DFT results

Compound & System & Method & Remark & Change in adsorption energy relative to the clean surface (positive = weaker binding) [eV] \\
\hline
MoBr4 on B-precovered Mo(110) (23.2 B/nm²) & lateral cell area: 1.12 nm² & optB88-vdW//rev-vdW-DF2 & the same calculation in rev-vdW-DF2 missed its lab check on clean surfaces; an adsorbed state may be short-lived; it may split as it lands; it binds differently on the clean surface & 5.42 \\
Ru(CH2CHCHCH) on O-precovered Ru(0001) (11.8 O/nm²) & lateral cell area: 1.02 nm² & rev-vdW-DF2 & this method missed its lab check on clean surfaces; it binds differently on the clean surface & 1.47 \\